Computed values

Q: What does LAK on r2SCAN geometries give for an O atom (bonded to 1 In and 2 Ga; 3.95 Å from the defect) at interstitial H (charge +1; as a hydroxyl; nearest metals In at 2.8 Å, In at 2.8 Å, Ga at 2.8 Å, In at 2.9 Å and Ga at 2.9 Å) in underdense amorphous InGaZnO₄ of density 4.75 g/cm³ (remark: such values missed their lab check; a learned potential made the glass)?
A: The ¹⁷O C_Q is 4.22 MHz.

Q: What does r2SCAN meta-GGA give for an O atom (bonded to 2 In and 2 Zn; 3.30 Å from the defect) at an O vacancy holding one H (charge -1; as H on metal; the missing O was bonded to 2 In and 2 Zn; nearest metals In at 2.2 Å, In at 2.2 Å, Zn at 2.5 Å, Zn at 2.9 Å and Zn at 3.0 Å) in amorphous In-Ga-Zn-O (In:Ga:Zn = 2:1:2) (remark: such values missed their lab check; a learned potential made the glass; it may ionize in a larger cell; metals trap two of the electrons, and in HSE06 such forms are almost never as stable as charge +1; includes a lasting rearrangement of the glass)?
A: The ¹⁷O C_Q is 2.31 MHz and the quadrupole asymmetry parameter η is 0.19.

Q: What does LAK on r2SCAN geometries give for an O atom (bonded to 1 In and 2 Ga at 1.84 to 2.17 Å) in amorphous InGaO_x (In/Ga = 1/1) (defect-free, quenched sample 1) (remark: such values missed their lab check; a learned potential made the glass)?
A: The ¹⁷O C_Q is 4.35 MHz.